Ga2Zr3 in P4/mbm, in the Nb3Ga2 lattice | PBE | ⟨dNN⟩ 2.567 Å | first-shell ⟨d⟩ at the Zr site 2.723 Å
NaSbF6 in Fm-3m, +1.6% uniaxial strain along [110], other dimensions held | PBEsol (remark: without LO-TO splitting) | top zone-centre optical mode 626 cm-1